We ran r2SCAN+rVV10 on one Ar atom in amorphous SiO2 of ordinary density, built by bond switching (at one cell's bottleneck, in a ring of 7 Si and 7 O atoms, centred 2.33 Å from the nearest atom of the undisturbed glass, closest contact Ar to O 2.58 Å, at the transition state) (remark: the glass is a bond-switching model) and found that its Bader charge of Ar is -0.01 e, its largest displacement of an atom of the glass is 0.27 Å and its strain energy of the glass is 0.27 eV.